DFT results

We ran r2SCAN+rVV10 on rev-vdW-DF2 geometries on an ordered monolayer of the carboxylic acid C12H24O3 (R-COOH → RCOO* + ½ H2, R = 11-hydroxyundecyl) on bare W(110) substrate (4.04 molecules per nm², 2 per cell) (remark: this kind of calculation missed its lab check; such changes were mostly too negative; a carboxylate has bent over, and binds through its carbon too) and found that its work function difference (coated minus uncoated) is -2.15 eV. We ran r²SCAN on F on S's site next to O on S's site in 2H-MoS2 (space group P63/mmc) (2H polytype, at the measured lattice, charge +1, C3v symmetry, atom: the defect's O, with 3 Mo and 1 F as neighbours) and found that its largest principal self-force constant with all other atoms frozen is 15.9 eV/Å², its on-site force constant along the intermediate principal axis (all other atoms fixed) is 14.2 eV/Å² and its smallest eigenvalue of the on-site force-constant matrix with all other atoms held fixed is 14.1 eV/Å². We ran RPBE on rescaled rev-vdW-DF2 geometries on Pd in place of one Cu atom in the top plane of the Cu(111) surface (remark: the same calculation in rev-vdW-DF2 missed its lab check on pure metals) and found that its substitutional energy of Pd at the Cu site (μ_Pd and μ_Cu from the pure solids) is -0.55 eV and its E$_{segr}$ from a like site at 4.1 Å depth to this site (negative if exothermic) is -0.10 eV. When a shorted capacitor of polar (Pca21) Hf0.5Zr0.5O2 (001) between W(110) electrodes (8 cation planes thick, ordered alloy, bcc W strained to fit the film, abrupt single-domain model, polarization counted from cubic fluorite, with Mo in place of all the outermost cations and 1 O added for each outermost cation at its top interface) is calculated with RPBE on r2SCAN+rVV10 geometries (remark: not checked against measurements; sensitive to spin), the up-minus-down polarization difference in n-type SBH, averaged over both electrodes is -0.22 eV. When a surface Si atom (bonded to 3 N, and to C of the adsorbate; 0.2 Å below the adsorbate-free surface's top heavy atom) beside intact adsorbed AlEt3 on bare β-Si3N4(0001) (coverage 0.67 per nm²) is calculated with r2SCAN+rVV10 (remark: the surface is metastable, as it has a lower form; at best metastable, as a reacted form is lower), the min. Si-N bond distance is 1.63 Å, the longest Si–N bond length is 1.82 Å and the bond length between surface Si and adsorbate C is 1.90 Å. We ran optB86b-vdW on r2SCAN geometries on Ga impurity in nickel disilicide (NiSi$_2$) (space group Fm-3m) (rich limits set by the pure elements or spontaneous vacancies, ignoring other compounds) (remark: not checked against measurements) and found that its equilibrium interstitial diffusion activation energy Q in the Ni-rich limit, measured from its lowest-energy site is 5.65 eV and its equilibrium interstitial diffusion activation energy Q in the Si-rich limit, measured from its lowest-energy site is 5.16 eV. When the reaction SiH3F* → SiH3* + F* on Si-terminated ZrSi2(021) (axes c < a < b) is calculated with r2SCAN+rVV10//rev-vdW-DF2 (remark: not checked against measurements), the reaction energy with each species adsorbed separately is -1.21 eV. When the recoil ejection of Cl from the surface of hydrogen-terminated Si$_{0.5}$Ge$_{0.5}$ (100)-(2×1) with singly capped dimer atoms, modified by adding 4.9 × 10¹⁴ cm⁻² of HCl (kick along the outward normal to the Cl atom, which has 1 Cl-Si bond to the surface and is outermost, 1.22 nm² cell at 0 K, one trajectory after a recoil of 4.294 eV, the departing fragment being the kicked atoms with any ligands that hung on them, less any that have broken away) is calculated with r2SCAN molecular dynamics, the m$_{sph}$ of the departing fragment at t = 10.64 fs is 0.00 μB, the m$_{sph}$ of the departing fragment at t = 23.37 fs is 0.00 μB, the m$_{sph}$ of the departing fragment at t = 38.77 fs is 0.00 μB, the m$_{sph}$ of the departing fragment at t = 80.57 fs is 0.07 μB and the m$_{sph}$ of the departing fragment at t = 131.17 fs is 0.08 μB. When CH4 adsorbed on fluorinated rutile GeO2(110), with 5.6 terminal F and 5.6 bridging F per nm² (coverage 0.93 per nm², intact) is calculated with r2SCAN+rVV10, the distortion energy of the surface on adsorption is 0.00 eV, the E$_{def}$(adsorbate) is 0.00 eV, the interaction energy (E$_{int}$) of the distorted fragments, adsorbate and surface is -0.15 eV, the adsorption energy contribution from nonlocal vdW correlation is -0.10 eV, the adsorption-induced change in zero-point energy is 0.03 eV and the largest harmonic wavenumber of the adsorbed species is 3147 cm^-1. When the etch step (*Si)SiF3 + HCl(g) → *SiH + SiClF3(g) (HCl breaking the last Si-Si back bond; once the site has reacted with 2 HF) on Si(110), with one H on each top Si atom (1.25 nm² cell) is calculated with HSE06-D3(BJ)//r2SCAN+rVV10 with a ωB97M-V cluster correction (remark: r2SCAN+rVV10 missed its lab check on barriers; a lower path may exist), the activation energy E$_a$ with respect to the adsorbed reactant state is 3.02 eV and the TS energy relative to isolated reactants is 2.83 eV. We ran r2SCAN+rVV10 on rescaled r2SCAN geometries on He in an interstitial position in tantalum nitride (TaN) (space group P-62m) (under 1 bar of He, if no compound forms) (remark: not checked against measurements) and found that its log10 of the equilibrium concentration of dissolved He in atoms per host atom at 100 °C is -73.8, its log10 of the equilibrium concentration of dissolved He in atoms per host atom at 400 °C is -43.7 and its log10 of the equilibrium concentration of dissolved He in atoms per host atom at 800 °C is -29.8. When vanadium (V, which isn't a vacancy) on Ga's site in CuAu-ordered GaAlAs2 (space group P-4m2) (an ordered alloy, with the pure elements as reservoirs) is calculated with rev-vdW-DF2 with HSE06 band edges (remark: not checked against measurements), the defect formation energy at mid-gap is 1.31 eV and the energetically most favorable charge state, Fermi level halfway between VBM and CBM is 0.00 e. When an O atom (bonded to 1 In and 3 Ga; to 1 In and 2 Ga without the defect; 2.40 Å from the defect) at an O vacancy with one H 2.7 Å away (charge -1; as H on metal; the missing O was bonded to 1 In and 2 Ga; the metals nearest to the vacant site are Ga at 0.8 Å, In at 2.3 Å, Ga at 2.8 Å, Ga at 3.2 Å and Ga at 3.5 Å) in amorphous In-Ga oxide (In:Ga = 1:2) is calculated with r²SCAN (remark: not checked against measurements; a learned potential made the glass; metals trap two of the electrons, and in HSE06 such forms are almost never as stable as charge +1; without the cell's charged background, about 0.2 eV higher per unit of positive charge; with the core hole its sign may differ), the initial-state ΔBE(O 1s) vs. the O mean in the defect-free film is -0.03 eV and the initial-state contribution to the O 1s binding energy shift, referenced to the same atom with no defect present is 0.20 eV. We ran PBEsol on rescaled r2SCAN geometries on a suspended (100)-oriented film, 0.67 nm in thickness, of niobium phosphide (NbP) (space group I4$_1$md) (4 atomic layers, with 2.6 Cl atoms/nm² adsorbed in an ordered layer on the top face) (remark: this method missed its lab check on elements' work functions) and found that its work function Φ averaged over both faces is 4.61 eV. We ran HSE06-D3(BJ)//r2SCAN+rVV10 on the reaction Ta-O-H* + SiH(NMe2)3 → Ta-O-SiH(NMe2)2* + HNMe2 (next cycle's ligand exchange; following O-H* + TaCl5 → O-TaCl4* + HCl and then O-TaCl4* + H2O → O-TaCl3(OH)* + HCl and then O-TaCl3(OH)* + H2O → O-TaCl2(OH)2* + HCl and then O-TaCl2(OH)2* + H2O → O-TaCl(OH)3* + HCl and then O-TaCl(OH)3* + H2O → O-Ta(OH)4* + HCl; the grafted Ta is bonded to one O and one OH of the surface) on (101) surface of α-cristobalite SiO$_2$ with 4.9 Q³ silanols per nm² (1.63 nm² cell) (remark: r2SCAN+rVV10 missed its lab check on barriers; a barrierless path may exist; a higher saddle may lie on the way; the saddle covers only a later part of the step) and found that its reaction barrier with respect to the adsorbed initial state is 0.44 eV, its TS energy relative to isolated reactants is -0.88 eV and its effective barrier with desorption included (largest climb from any state to a later one along the reaction path) is 0.44 eV. We ran optB88-vdW//rev-vdW-DF2 on SiCl$_4$ on the Si-terminated tetragonal WSi$_2$(112) surface at an initial Cl coverage of 8.0 atoms/nm² (1.24 nm² cell) (remark: the same calculation in rev-vdW-DF2 missed its lab check on clean surfaces; the surface itself rearranges; the layer has a lower arrangement that the search missed; may include a further rebuilding of the surface) and found that its adsorption energy E$_{ads}$ (negative = bound) is -0.48 eV and its change in adsorption energy relative to the clean surface (positive = weaker binding) is 0.04 eV. When a regular Si-Si bond with added OH near the interface of nitrided SiO2 on Si(001) (1.2 Å into the Si from interface 1) is calculated with HSE (remark: one site in one model; its rebonding leaves an atom further out short of a bond; the defect moves or rebonds away from this site; this method missed its lab check), the Fermi contact coupling of 29Si at the atom carrying the most spin, charge state 0 is -122.3 MHz. We ran r2SCAN on r2SCAN+rVV10 geometries on a surface Ti atom (bonded to 6 O; 1.5 Å below the adsorbate-free surface's top heavy atom) beside intact adsorbed MoF6 on hydroxylated anatase TiO$_2$ (001) facet with 4.7 singly coordinated OH groups per nm² (coverage 0.78 per nm²) (remark: the real surface's full reconstruction is left out; at best metastable, as a reacted form is lower) and found that its Bader atomic charge q(Ti) in the electronic ground state is 2.35 e and its Bader charge of Ti with the core hole (hole charge included) is 2.15 e. We ran TASK on substitutional S on the O site near the interface of amorphous HfO$_2$ on monolayer MoS$_2$ (0.9 Å into the amorphous HfO2 from interface 2, at a site bonded to 3 Hf) (remark: one site in one model; one charge is only metastable; includes a wider rearrangement of the stack; not converged with the cell's size; an unsure charge correction; the same calculation in HSE06 missed its lab check) and found that its (+6/+4) charge transition level above the VBM of monolayer MoS$_2$ is 1.90 eV. When a single Ge adatom on Mg(0001) is calculated with RPBE (remark: the same calculation in r2SCAN+rVV10 missed its lab check on barriers), the surface migration energy by the hopping mechanism, easiest direction is 0.091 eV and the exchange diffusion barrier with a surface atom is 0.429 eV. When Mg substituting for Al next to Cl substituting for O in corundum (alumina) (charge +1, spin 1/2, about C1 symmetry, nucleus: Al with 6 O at 1.82 to 2.03 Å, 1.86 Å from the atom with the most spin) is calculated with HSE (remark: this charge is never the stable one; the isotropic part lacks core polarization), the smallest-magnitude principal component of A(²⁷Al) is -25.6 MHz, the intermediate-magnitude principal value of the ²⁷Al hyperfine tensor is -28.2 MHz and the largest-magnitude principal value of the ²⁷Al hyperfine tensor is -28.7 MHz. We ran optB88-vdW//rev-vdW-DF2 on the reaction Ti(CH3CH(CH3)O)2* → Ti(CH3CH(CH3)O)* + CH3CH(CH3)O* on Si/Ti-terminated Ti5Si3(0001) (remark: the same calculation in rev-vdW-DF2 missed its lab check; the program warned about an electronic state; the saddle has no imaginary mode on a rigid slab) and found that its E$_{TS}$ − E$_{IS}$, with the adsorbed reactant as initial state is 0.69 eV. When a Cl atom (in Cl3MoO; bonded to Mo, and to Ir of the surface) of reacted MoOCl4 (split into Cl3MoO (on Ir and O) and Cl (on Ir)) on Ir(111)-(2×2) with 0.25 ML of O in fcc sites (coverage 0.98 per nm²) is calculated with PBEsol ΔSCF on r2SCAN+rVV10 geometries (remark: not checked against measurements; other products may be lower), the BE(Cl 2p3/2) + Φ(adsorbate-free surface) − BE(Cl 2p3/2, Cl bonded to Mo in MoOCl$_4$ gas) is -1.86 eV. We ran r2SCAN with semicore states on an O atom (bonded to 3 In at 2.10 to 2.14 Å) in amorphous InGaZnO_x (In/Ga/Zn molar ratio 3/1/1) (defect-free, quenched sample 8) (remark: such values missed their lab check; a learned potential made the glass) and found that its ¹⁷O quadrupole coupling C_Q (eQV_zz/h) is 4.42 MHz. When a surface Hf atom (bonded to 6 O, and to O of the adsorbate; 1.9 Å below the adsorbate-free surface's top heavy atom) beside the adsorbed product of the step O-H* + Ti(OiPr)4 → O-Ti(OiPr)3* + iPrOH on hydroxylated monoclinic HfO2(-111), with 2.3 terminal OH, 2.3 bridging OH and 2.3 H2O per nm² (coverage 0.76 per nm²) is calculated with HSE06 ΔSCF on r2SCAN+rVV10 geometries (remark: its lab check passed, but had no case like this; the product may have lower forms; less sure for a transition metal in a compound), the Hf 4f7/2 binding energy shift relative to the substrate peak is 0.10 eV. When an In atom (bonded to 6 O at 2.12 to 2.26 Å) in amorphous InZnO_x (In/Zn = 5/1) (defect-free, quenched sample 7) is calculated with r2SCAN with semicore states (remark: such values missed their lab check, which had only other elements; a learned potential made the glass), the C_Q(¹¹⁵In) is -132 MHz. We ran optB88-vdW//rev-vdW-DF2 on CH$_3$ adsorbed on the Al/Cu-terminated (101) surface of θ-CuAl$_2$ (remark: the same calculation in rev-vdW-DF2 missed its lab check on binding energies) and found that its adsorption Gibbs free energy ΔG$_{ads}$(T, p) at T = 200 °C and p = 10 Pa, harmonic approximation is -1.01 eV, its adsorption Gibbs free energy ΔG$_{ads}$(T, p) at T = 300 °C and p = 10 Pa, harmonic approximation is -0.78 eV and its adsorption Gibbs free energy ΔG$_{ads}$(T, p) at T = 400 °C and p = 10 Pa, harmonic approximation is -0.56 eV. When O$_2$ adsorbed on the MeCp-precovered Rh(211) surface (1.7 MeCp/nm²) (1.78 nm² cell) is calculated with r2SCAN+rVV10//rev-vdW-DF2 (remark: the same calculation in rev-vdW-DF2 missed its lab check on clean surfaces; the layer rearranges into a lower form than its reference; it may split as it lands; the slab's lower magnetic state isn't used), the adsorption energy E$_{ads}$ (negative = bound) is -2.32 eV. We ran rev-vdW-DF2 with HSE06 band edges on Ag substituting for Zr in HZO (HfZrO$_4$) (space group Cmmm) (with the pure elements as reservoirs) (remark: not checked against measurements) and found that its defect formation energy at mid-gap is 10.30 eV and its energetically most favorable charge state, Fermi level halfway between VBM and CBM is -3 e. We ran r2SCAN+rVV10//rev-vdW-DF2 on the reaction Ni(tmeda)Cl2* + Si* → Ni(tmeda)Cl* + SiCl* on Ni/Si-terminated NiSi(010) (axes b < a < c) (tmeda: tetramethylethylenediamine) (remark: this method puts whole depositions too far uphill) and found that its reaction energy with each species adsorbed separately is -0.73 eV. When Mn substituting for Ga next to Ge substituting for Ga in hexagonal gallium nitride (net spin 4 μB at charge +1 and 5 μB at charge 0) is calculated with r²SCAN (remark: from an extrapolated curve; such barriers missed their lab check, and real ones can be far lower), the classical thermal barrier for hole capture from the 1D configuration-coordinate model, starting charge state 0 is 0.10 eV. When an As-on-Ga antisite defect in CuAu-I ordered InGaAs$_2$ (net spin 1 μB at charge +1 and 0 μB at charge 0) is calculated with r²SCAN (remark: one charge would lose its carrier to a band; such energies were too low in their lab check), the E$_{opt}$ (vertical), electron photoionization to the conduction band from charge 0 is 0.09 eV and the E$_{em}$ for hole capture at q = 0 (vertical, if radiative) is 0.21 eV.